Relaxed structures from a DFT study of Ti on Ge's site in GeSi3 (P-4m2)

They can include metastable forms and reference structures, such as a clean host or a free molecule. Learned potentials proposed many of the starting structures, and made any amorphous part.

A periodic cell (Ge11Si36Ti, charge -1, atomic moments summing to 0.5 μB), relaxed in r2SCAN with forces of up to 0.13 eV/Å left:
48
Lattice="-3.8855 -7.7711 -5.4926 3.8855 -7.7711 5.4926 -7.7711 3.8855 5.4926" pbc="T T T"
Si -2.01 -9.702 -2.765
Si -2.008 -5.776 -2.761
Si -5.904 -5.771 -2.693
Si -1.914 -11.644 -1.419
Si -5.839 -7.752 -1.413
Si -1.937 -7.736 -1.445
Si -1.955 -3.868 -1.385
Si -5.893 -3.836 -1.379
Ge -3.867 -11.652 -0.014
Ge -0.003 -7.759 0.011
Ge -3.868 -7.725 -0.041
Ge -7.88 -3.852 -0.033
Ge -3.917 -3.861 0.014
Ge -0.004 -3.905 0.028
Ti -10.901 -3.848 0.394
Si -3.822 -9.668 1.333
Si 0.075 -9.678 1.44
Si -7.832 -5.811 1.372
Si -3.886 -5.814 1.4
Si 0.058 -5.849 1.441
Si -0.151 -1.965 1.414
Si -7.836 -1.913 1.382
Si -3.909 -1.915 1.401
Si -0.146 -13.519 1.451
Si -5.776 -9.642 2.616
Si -1.909 -9.687 2.735
Si -5.858 -5.819 2.723
Si -5.871 -1.93 2.728
Si -1.921 -5.831 2.75
Si -2.011 -1.971 2.808
Si -5.824 -11.649 3.767
Si -5.819 -7.771 4.056
Si -1.841 -7.767 4.091
Si -5.848 -3.878 4.07
Si -1.969 -3.909 4.119
Si -5.86 0.022 4.058
Si 2.392 -7.782 4.319
Ge -3.848 -7.769 5.445
Ge 0.198 -7.792 5.432
Ge -7.747 -7.725 5.51
Ge -3.916 -3.897 5.503
Ge -3.913 0.014 5.466
Si 0.029 -5.863 6.826
Si -3.91 -5.855 6.868
Si -3.896 -1.922 6.865
Si -1.917 -5.88 8.109
Si -5.752 -5.765 8.328
Si -5.75 -2.004 8.326

A periodic cell (Ge11Si36Ti, charge -1, atomic moments summing to 0.7 μB), relaxed in r2SCAN with forces of up to 0.16 eV/Å left:
48
Lattice="-3.8855 -7.7711 -5.4926 3.8855 -7.7711 5.4926 -7.7711 3.8855 5.4926" pbc="T T T"
Si -1.919 -9.758 -2.705
Si -5.827 -5.811 -2.707
Si -1.909 -5.788 -2.697
Si -1.93 -11.711 -1.41
Si -5.812 -7.781 -1.4
Si -1.924 -7.774 -1.42
Si -5.857 -3.889 -1.364
Si -1.93 -3.854 -1.379
Ge -3.857 -7.77 -0.009
Ge -7.813 -3.883 0.012
Ge -3.881 -3.891 0.016
Ti -0.059 0.023 0.044
Si -0.002 -9.76 1.338
Si 0 -5.798 1.344
Si -3.861 -9.716 1.375
Si -7.781 -5.84 1.397
Si -3.874 -5.84 1.409
Si -3.862 -1.951 1.409
Si -7.785 -1.94 1.398
Si 0.033 -13.521 1.524
Si 0.023 -1.995 1.503
Si -5.798 -9.741 2.707
Si -1.925 -9.743 2.736
Si -5.833 -5.854 2.742
Si -1.922 -5.841 2.744
Si -5.827 -1.942 2.735
Si -1.934 -1.986 2.791
Si 1.886 -7.804 3.95
Si -5.827 -11.676 4.027
Si -5.822 -7.814 4.062
Si -1.924 -7.798 4.075
Si -5.831 -3.899 4.07
Si -1.961 -3.92 4.116
Si -5.815 0.012 4.062
Ge -7.767 -7.838 5.469
Ge -3.878 -7.789 5.466
Ge 0.039 -7.8 5.465
Ge -7.77 -3.888 5.488
Ge -3.903 -3.917 5.503
Ge 0.013 -3.907 5.491
Ge -3.878 -0.009 5.485
Ge -7.757 0.062 5.481
Si -3.881 -5.864 6.882
Si 0.034 -5.863 6.868
Si -3.881 -1.955 6.878
Si -5.854 -5.871 8.177
Si -1.902 -5.838 8.194
Si -5.851 -1.955 8.182

A periodic cell (Ge23Si72Ti, charge -1, atomic moments summing to 0.6 μB), relaxed in r2SCAN:
96
Lattice="7.7711 0 -10.9852 3.8855 11.6566 -5.4926 7.7711 3.8855 10.9852" pbc="T T T"
Si 9.708 9.691 -13.716
Si 9.701 7.764 -12.377
Si 9.716 11.654 -12.389
Si 13.586 11.656 -12.401
Ge 7.78 3.915 -10.978
Ge 7.77 7.776 -10.976
Ge 11.657 7.771 -10.987
Ge 7.777 11.657 -10.982
Ge 11.655 11.654 -10.984
Si 7.772 5.848 -9.573
Si 11.657 5.834 -9.576
Si 7.769 9.715 -9.585
Si 11.656 9.716 -9.577
Si 15.535 13.582 -9.594
Si 7.781 2.022 -9.511
Si 5.825 1.953 -8.221
Si 9.728 1.969 -8.214
Si 5.834 5.83 -8.233
Si 9.716 5.832 -8.234
Si 5.838 9.709 -8.243
Si 9.711 9.723 -8.239
Si 13.603 9.712 -8.239
Si 13.6 13.595 -8.238
Si 5.824 3.893 -6.886
Si 9.74 3.903 -6.871
Si 5.827 7.774 -6.89
Si 9.707 7.783 -6.9
Si 13.602 7.772 -6.896
Si 5.88 11.656 -6.93
Si 9.737 11.664 -6.885
Si 13.611 11.656 -6.892
Ge 3.887 3.884 -5.489
Ge 7.778 3.885 -5.492
Ge 11.674 3.897 -5.468
Ge 3.886 7.744 -5.483
Ge 7.771 7.769 -5.491
Ge 11.65 7.785 -5.506
Ge 15.552 11.648 -5.491
Ge 7.792 11.654 -5.493
Ge 11.676 11.659 -5.49
Si 7.772 1.946 -4.085
Si 3.894 1.955 -4.097
Si 3.879 5.813 -4.084
Si 7.772 5.83 -4.082
Si 11.659 5.86 -4.088
Si 7.77 9.713 -4.084
Si 11.662 9.721 -4.085
Si 15.546 9.712 -4.082
Si 11.662 13.605 -4.084
Si 15.547 13.597 -4.088
Si 3.887 9.65 -4.038
Si 1.965 1.945 -2.754
Si 13.594 5.843 -2.757
Si 5.831 1.941 -2.744
Si 1.945 5.821 -2.738
Si 5.826 5.826 -2.744
Si 9.716 5.825 -2.742
Si 5.833 9.697 -2.738
Si 9.715 9.708 -2.748
Si 13.604 9.713 -2.741
Si 9.716 13.598 -2.748
Si 13.606 13.597 -2.747
Si 13.515 3.883 -1.481
Si 1.942 3.885 -1.4
Si 5.817 3.887 -1.4
Si 9.688 3.884 -1.397
Si 5.841 7.768 -1.39
Si 9.72 7.77 -1.399
Si 13.608 7.776 -1.396
Si 9.71 11.655 -1.406
Si 13.598 11.66 -1.398
Ge 3.881 3.885 0.005
Ge 7.753 3.885 0
Ge 11.633 3.879 -0.006
Ti 15.508 3.901 0.003
Ge 7.781 7.762 0.01
Ge 11.663 7.769 0.003
Ge 7.754 11.647 -0.019
Ge 11.652 11.655 0
Si 3.886 1.946 1.41
Si 7.778 5.825 1.414
Si 11.666 5.827 1.405
Si 7.774 9.717 1.403
Si 11.66 9.717 1.41
Si 11.658 13.6 1.409
Si 5.831 5.823 2.748
Si 9.726 5.821 2.746
Si 9.715 9.712 2.748
Si 9.694 13.578 2.722
Si 5.835 3.886 4.097
Si 9.72 3.886 4.093
Si 9.716 7.77 4.09
Si 9.721 11.655 4.092
Ge 7.779 3.884 5.498
Ge 7.774 7.766 5.494
Si 7.779 5.83 6.906

A periodic cell (Ge11Si36Ti), relaxed in HSE06:
48
Lattice="-3.8855 -7.7711 -5.4926 3.8855 -7.7711 5.4926 -7.7711 3.8855 5.4926" pbc="T T T"
Ti -3.879 -7.744 -5.413
Si -1.939 -9.715 -2.691
Si -5.872 -5.798 -2.692
Si -1.931 -5.779 -2.689
Si -1.955 -11.664 -1.377
Si -5.839 -7.757 -1.375
Si -1.945 -7.747 -1.387
Si -5.865 -3.863 -1.356
Si -1.957 -3.844 -1.356
Ge -0.011 -11.664 -0.001
Ge -3.901 -11.645 0.021
Ge -7.787 -7.759 0.019
Ge -0.014 -7.758 0.026
Ge -3.884 -7.743 0.011
Ge -7.817 -3.863 0.033
Ge -3.905 -3.869 0.033
Ge -0.006 -3.845 0.005
Si -3.883 -9.687 1.395
Si -0.022 -9.717 1.4
Si -7.797 -5.818 1.415
Si -3.9 -5.815 1.423
Si -0.02 -5.802 1.398
Si -7.794 -1.918 1.42
Si -3.903 -1.926 1.418
Si -0.014 -13.49 1.53
Si -0.021 -2.006 1.52
Si -5.825 -9.683 2.725
Si 1.914 -9.724 2.74
Si 1.916 -5.803 2.739
Si -1.956 -9.709 2.765
Si -5.851 -5.819 2.761
Si -1.953 -5.811 2.766
Si -5.847 -1.926 2.764
Si -1.989 -1.948 2.805
Si -5.811 -11.644 4.015
Si 1.908 -7.766 4.038
Si -5.837 -7.767 4.093
Si -1.953 -7.763 4.097
Si -5.852 -3.875 4.101
Si -1.98 -3.888 4.135
Si -5.834 0.021 4.095
Ge -3.897 -7.764 5.497
Ge 0 -7.769 5.493
Ge -3.922 -3.886 5.525
Si -3.911 -5.834 6.902
Si -0.006 -5.831 6.888
Si -3.903 -1.931 6.901
Si -1.947 -5.835 8.218

A periodic cell (Ge11Si36Ti, charge -1, net moment 1 μB), relaxed in HSE06:
48
Lattice="-3.8855 -7.7711 -5.4926 3.8855 -7.7711 5.4926 -7.7711 3.8855 5.4926" pbc="T T T"
Si -1.975 -9.696 -2.688
Si -5.894 -5.746 -2.691
Si -1.965 -5.724 -2.685
Si -1.979 -11.645 -1.393
Si -5.874 -7.719 -1.392
Si -1.975 -7.709 -1.41
Si -1.984 -3.797 -1.362
Si -5.911 -3.823 -1.347
Ti -0.051 -15.48 0.046
Ge -0.048 -11.667 -0.003
Ge -7.819 -7.723 0.004
Ge -3.912 -7.708 -0.01
Ge -0.055 -7.724 0.008
Ge -7.869 -3.82 0.023
Ge -3.936 -3.828 0.026
Ge -0.04 -3.779 0.004
Si -3.915 -9.65 1.371
Si -0.059 -9.704 1.359
Si -7.839 -5.781 1.406
Si -3.933 -5.782 1.411
Si -0.058 -5.751 1.358
Si -7.835 -1.875 1.41
Si -3.92 -1.883 1.411
Si -0.036 -13.477 1.541
Si -0.042 -1.952 1.527
Si -5.848 -9.662 2.701
Si -1.986 -9.683 2.744
Si 1.86 -9.697 2.704
Si -5.89 -5.784 2.749
Si -1.982 -5.775 2.748
Si 1.859 -5.772 2.705
Si -5.878 -1.886 2.747
Si -2.004 -1.926 2.805
Si -5.844 -11.614 3.99
Si 1.867 -7.739 3.974
Si -5.878 -7.743 4.076
Si -1.973 -7.733 4.078
Si -2.017 -3.859 4.132
Si -5.881 -3.837 4.092
Si -5.871 0.065 4.08
Ge -3.927 -7.728 5.47
Ge -0.007 -7.738 5.458
Ge -3.954 -3.86 5.522
Ge -0.04 -3.847 5.497
Si -3.943 -5.811 6.894
Si -0.02 -5.808 6.867
Si -3.942 -1.895 6.89
Si -1.956 -5.795 8.189

A periodic cell (Ge11Si36Ti, charge -2, net moment 2 μB), relaxed in HSE06:
48
Lattice="-3.8855 -7.7711 -5.4926 3.8855 -7.7711 5.4926 -7.7711 3.8855 5.4926" pbc="T T T"
Si -1.919 -9.775 -2.696
Si -5.818 -5.819 -2.704
Si -1.913 -5.786 -2.691
Si -1.908 -11.722 -1.394
Si -5.802 -7.791 -1.404
Si -1.905 -7.78 -1.43
Si -5.832 -3.896 -1.357
Si -1.891 -3.865 -1.367
Ge 0.01 -11.748 0.02
Ge -3.838 -7.776 -0.02
Ge 0.001 -7.796 0.009
Ge -7.788 -3.891 0.007
Ge -3.854 -3.896 0.011
Si 0.001 -9.774 1.344
Si 0.004 -5.824 1.345
Si -3.848 -9.717 1.365
Si -7.778 -5.849 1.401
Si -3.871 -5.848 1.403
Si -7.776 -1.956 1.412
Si -3.851 -1.96 1.41
Si 0.03 -13.601 1.519
Si 0.027 -1.963 1.501
Si -5.777 -9.735 2.705
Si -1.918 -9.746 2.745
Si -5.828 -5.865 2.747
Si -1.918 -5.857 2.745
Si -5.813 -1.953 2.744
Si -1.922 -2.001 2.796
Si -5.776 -11.685 3.998
Si 1.913 -7.816 3.961
Si -5.83 -7.818 4.081
Si -1.928 -7.805 4.09
Si -5.828 -3.91 4.083
Si -1.963 -3.936 4.124
Si -5.808 -0.007 4.085
Ge 0.046 -7.82 5.447
Ge -3.882 -7.802 5.48
Ti 3.882 -7.775 5.489
Ge -3.9 -3.934 5.522
Ge 0.021 -3.921 5.492
Ge -7.736 0.046 5.524
Ge -3.861 -0.025 5.495
Si -3.878 -5.881 6.902
Si 0.045 -5.89 6.859
Si -3.877 -1.969 6.894
Si -5.857 -5.886 8.192
Si -1.883 -5.864 8.197
Si -5.856 -1.963 8.196

A periodic cell (Ge11Si36Ti), relaxed in DD-RSH-CAM:
48
Lattice="-3.8855 -7.7711 -5.4926 3.8855 -7.7711 5.4926 -7.7711 3.8855 5.4926" pbc="T T T"
Ti -3.88 -7.743 -5.413
Si -1.94 -9.714 -2.692
Si -5.873 -5.799 -2.692
Si -1.932 -5.779 -2.691
Si -1.955 -11.663 -1.382
Si -5.838 -7.758 -1.381
Si -1.945 -7.746 -1.393
Si -5.868 -3.864 -1.359
Si -1.958 -3.845 -1.36
Ge -0.01 -11.67 -0.001
Ge -3.901 -11.645 0.022
Ge -7.786 -7.76 0.019
Ge -0.015 -7.758 0.027
Ge -3.883 -7.743 0.011
Ge -7.822 -3.863 0.033
Ge -3.906 -3.87 0.034
Ge -0.004 -3.84 0.004
Si -3.884 -9.686 1.401
Si -0.021 -9.72 1.404
Si -7.798 -5.818 1.419
Si -3.9 -5.815 1.429
Si -0.018 -5.8 1.402
Si -7.795 -1.917 1.423
Si -3.903 -1.926 1.423
Si -0.016 -13.5 1.531
Si -0.021 -1.995 1.52
Si -5.826 -9.685 2.727
Si 1.914 -9.724 2.742
Si 1.917 -5.803 2.741
Si -1.955 -9.71 2.766
Si -5.852 -5.819 2.762
Si -1.952 -5.81 2.766
Si -5.848 -1.925 2.763
Si -1.989 -1.947 2.804
Si -5.822 -11.644 4.017
Si 1.919 -7.766 4.039
Si -5.835 -7.768 4.087
Si -1.949 -7.763 4.091
Si -5.852 -3.874 4.096
Si -1.981 -3.887 4.13
Si -5.833 0.021 4.089
Ge -3.895 -7.763 5.496
Ge 0.005 -7.77 5.491
Ge -3.923 -3.887 5.526
Si -3.911 -5.835 6.908
Si -0.007 -5.832 6.892
Si -3.904 -1.932 6.907
Si -1.947 -5.834 8.22

A periodic cell (Ge11Si36Ti, charge -1, net moment 1 μB), relaxed in DD-RSH-CAM:
48
Lattice="-3.8855 -7.7711 -5.4926 3.8855 -7.7711 5.4926 -7.7711 3.8855 5.4926" pbc="T T T"
Si -1.972 -9.697 -2.684
Si -5.899 -5.744 -2.687
Si -1.963 -5.722 -2.681
Si -1.978 -11.646 -1.396
Si -5.873 -7.719 -1.395
Si -1.972 -7.708 -1.413
Si -1.985 -3.795 -1.362
Si -5.916 -3.821 -1.348
Ti -0.047 -15.478 0.048
Ge -0.047 -11.677 0
Ge -3.926 -11.617 0.005
Ge -7.819 -7.724 0.004
Ge -3.91 -7.707 -0.01
Ge -0.055 -7.724 0.01
Ge -7.878 -3.819 0.023
Ge -3.938 -3.829 0.029
Ge -0.039 -3.77 0.006
Si -0.06 -9.708 1.36
Si -3.914 -9.649 1.375
Si -7.841 -5.781 1.409
Si -3.935 -5.783 1.417
Si -0.059 -5.746 1.359
Si -7.837 -1.873 1.413
Si -3.921 -1.881 1.415
Si -0.042 -1.946 1.54
Si -0.039 -13.482 1.557
Si -5.849 -9.66 2.699
Si -1.986 -9.683 2.744
Si 1.858 -9.701 2.702
Si -1.981 -5.774 2.747
Si 1.857 -5.769 2.702
Si -5.879 -1.886 2.746
Si -5.892 -5.784 2.75
Si -2.006 -1.926 2.807
Si -5.847 -11.616 3.974
Si 1.877 -7.739 3.961
Si -5.879 -7.743 4.071
Si -1.967 -7.733 4.072
Si -2.018 -3.86 4.129
Si -5.881 -3.836 4.087
Si -5.871 0.065 4.075
Ge -3.924 -7.729 5.467
Ge 0.003 -7.739 5.452
Ge -3.955 -3.861 5.524
Si -3.945 -5.814 6.897
Si -0.018 -5.81 6.868
Si -3.943 -1.894 6.894
Si -1.955 -5.799 8.184

A periodic cell (Ge11Si36Ti, charge -2, net moment 2 μB), relaxed in DD-RSH-CAM:
48
Lattice="-3.8855 -7.7711 -5.4926 3.8855 -7.7711 5.4926 -7.7711 3.8855 5.4926" pbc="T T T"
Si -1.917 -9.776 -2.692
Si -5.822 -5.818 -2.7
Si -1.911 -5.784 -2.687
Si -1.907 -11.723 -1.398
Si -5.798 -7.792 -1.412
Si -1.907 -7.779 -1.436
Si -5.837 -3.893 -1.36
Si -1.891 -3.863 -1.368
Ge 0.013 -11.755 0.022
Ge -7.743 -7.797 0.002
Ge -3.838 -7.775 -0.019
Ge -0.002 -7.795 0.009
Ge -7.794 -3.891 0.007
Ge -3.856 -3.897 0.013
Si -0.001 -9.776 1.344
Si 0.002 -5.822 1.346
Si -3.846 -9.715 1.37
Si -7.778 -5.849 1.405
Si -3.871 -5.849 1.41
Si -7.778 -1.955 1.417
Si -3.852 -1.96 1.415
Si 0.029 -13.605 1.532
Si 0.027 -1.958 1.514
Si -5.777 -9.731 2.704
Si -1.917 -9.746 2.745
Si -5.829 -5.865 2.748
Si -1.917 -5.858 2.745
Si -5.814 -1.954 2.744
Si -1.925 -2.003 2.798
Si 1.917 -7.817 3.946
Si -5.777 -11.686 3.982
Si -5.827 -7.817 4.077
Si -1.922 -7.805 4.084
Si -5.831 -3.91 4.077
Si -1.965 -3.938 4.12
Si -5.805 -0.008 4.08
Ge 0.054 -7.821 5.445
Ge -3.877 -7.802 5.48
Ge -3.903 -3.935 5.523
Ge 0.02 -3.92 5.492
Ge -7.733 0.053 5.525
Si -3.879 -5.881 6.908
Si 0.046 -5.89 6.862
Si -3.877 -1.969 6.899
Si -5.859 -5.891 8.19
Si -1.883 -5.869 8.194
Si -5.858 -1.959 8.194
Ti -3.888 -3.888 10.98

A periodic cell (Ge11Si36Ti), relaxed in r2SCAN:
48
Lattice="-3.8855 -7.7711 -5.4926 3.8855 -7.7711 5.4926 -7.7711 3.8855 5.4926" pbc="T T T"
Ti -3.891 -7.739 -5.446
Si -1.938 -9.716 -2.73
Si -5.861 -5.795 -2.726
Si -1.954 -11.669 -1.423
Si -5.834 -7.758 -1.417
Si -1.945 -7.747 -1.431
Si -5.857 -3.857 -1.395
Si -1.954 -3.847 -1.399
Ge -3.881 -7.747 -0.024
Ge -7.8 -3.87 0.004
Ge -3.899 -3.868 -0.005
Si -3.886 -9.692 1.36
Si -0.023 -9.712 1.36
Si -7.785 -5.82 1.392
Si -3.897 -5.813 1.383
Si -0.026 -5.812 1.359
Si -7.787 -1.916 1.381
Si -3.901 -1.927 1.382
Si -0.009 -13.476 1.489
Si -0.014 -2.018 1.48
Si -5.829 -9.687 2.689
Si -1.956 -9.707 2.725
Si -5.84 -5.82 2.735
Si -1.956 -5.813 2.732
Si 1.906 -5.803 2.698
Si -5.849 -1.916 2.724
Si -9.699 -1.895 2.761
Si -1.98 -1.949 2.765
Si -5.798 -11.638 3.995
Si 1.893 -7.767 3.996
Si -5.834 -7.776 4.059
Si -1.947 -7.766 4.057
Si -5.847 -3.866 4.058
Si -1.982 -3.888 4.094
Si -5.828 0.023 4.06
Ge -7.785 -7.771 5.449
Ge -3.891 -7.759 5.464
Ge -0.005 -7.765 5.463
Ge -7.786 -3.872 5.47
Ge -3.921 -3.885 5.491
Ge -0.012 -3.869 5.469
Ge -7.775 0.032 5.458
Ge -3.893 0.018 5.479
Si -3.897 -5.83 6.871
Si 0.003 -5.82 6.852
Si -3.909 -1.929 6.865
Si -5.851 -5.842 8.193
Si -1.932 -5.83 8.192
